Simulation summary

IrMoO$_{5}$ (#139) by r2SCAN+rVV10 => formation energy from the elements -1.4 eV/atom
Ni2P2O7 (P-31m) by r2SCAN+U => formation energy from the elements -2.1 eV/atom
Gd$_{3}$Ni$_{2}$Pb (#59) by r2SCAN meta-GGA => formation energy from the elements -0.3 eV/atom
CoZn2Si (P1) by r2SCAN meta-GGA => formation energy from the elements -0.2 eV/atom
AgPd$_{2}$S$_{3}$ (#164) by r2SCAN meta-GGA => formation energy from the elements -0.3 eV/atom
HgTe (#58) by r2SCAN+rVV10 => formation energy from the elements -0.2 eV/atom; vs measured: HgTe (F-43m): formation enthalpy -7.6 kcal/mol (298 K)
Ba3IrO5 (P4bm) by r2SCAN meta-GGA => formation energy from the elements -2.3 eV/atom
CdIn2S4 (Fd-3m) by r2SCAN meta-GGA => formation energy from the elements -0.8 eV/atom
CdSn$_{2}$As$_{2}$ (#166) by r2SCAN+rVV10 => formation energy from the elements -0.1 eV/atom
ZnGa2SiAs4 (I-4) by r2SCAN meta-GGA => formation energy from the elements -0.4 eV/atom
Mn$_{2}$VGe (#225) by r2SCAN meta-GGA => formation energy from the elements -0.2 eV/atom
Y$_{2}$TaTe$_{5}$ (#149) by r2SCAN+rVV10 => formation energy from the elements -1.2 eV/atom
La$_{5}$YGe$_{4}$ (#82) by r2SCAN meta-GGA => formation energy from the elements -0.9 eV/atom
Ag3RuCl6 (C2, No. 5) by r2SCAN+rVV10 => formation energy from the elements -0.7 eV/atom
Cu$_{5}$Si$_{2}$ (#185) by r2SCAN meta-GGA => formation energy from the elements 0.0 eV/atom
ZrSn$_{2}$O$_{4}$ (#123) by r2SCAN+rVV10 => formation energy from the elements -2.3 eV/atom
Ta2O5(CO2) (I4/mcm) by r2SCAN+rVV10 => formation energy from the elements -2.4 eV/atom
Au2RuMoO6 (P3, No. 143) by r2SCAN meta-GGA => formation energy from the elements -1.1 eV/atom
Ti4Ru3Cu3 (P21/m) by r2SCAN meta-GGA => formation energy from the elements -0.5 eV/atom
SbAsS$_{3}$ (#2) by r2SCAN meta-GGA => formation energy from the elements -0.2 eV/atom
Ho$_{2}$Ir$_{6}$B (#225) by r2SCAN meta-GGA => formation energy from the elements -0.8 eV/atom
SnGeSeS (#11) by r2SCAN+rVV10 => formation energy from the elements -0.4 eV/atom
Ba$_{5}$Zr$_{2}$P$_{3}$ (#123) by r2SCAN meta-GGA => formation energy from the elements -0.7 eV/atom
Ag3AlGe2 (P21/m) by r2SCAN meta-GGA => formation energy from the elements 0.0 eV/atom
AlPO4 (C2/m) by r2SCAN meta-GGA => formation energy from the elements -2.8 eV/atom; vs measured: AlPO4 (phase not stated): formation enthalpy -1733.8 kJ/mol, or -2.9949 eV/atom (single crystal, 298 K)
AlTiN (#156) by r2SCAN meta-GGA => formation energy from the elements -1.2 eV/atom
Bi$_{2}$Se$_{5}$ (#59) by r2SCAN+D4 => formation energy from the elements -0.2 eV/atom
BiMoO$_{3}$ (#1) by r2SCAN+rVV10 => formation energy from the elements -1.7 eV/atom
Cr$_{3}$Pd (#223) by r2SCAN meta-GGA => formation energy from the elements 0.1 eV/atom
W$_{2}$Tc$_{2}$H$_{3}$ (#55) by r2SCAN meta-GGA => formation energy from the elements 0.1 eV/atom
Mg$_{3}$MnScN$_{4}$ (#11) by HSE06 hybrid DFT => formation energy from the elements -0.9 eV/atom
NaNi$_{3}$Al$_{4}$O$_{12}$ (#38) by r2SCAN meta-GGA => formation energy from the elements -2.1 eV/atom